Calculations on the etch step (*O)SiF3 + H(g) → *OH + SiF3(g) (H• breaking the last Si-O back bond, from the O side; once the site has reacted with 1 HF) on α-quartz SiO2(0001) with 9.7 geminal silanols per nm² (1.44 nm² cell) with r²SCAN+rVV10 yield a ZPVE term in ΔE_r (sep. reactants → sep. products) of 0.22 eV.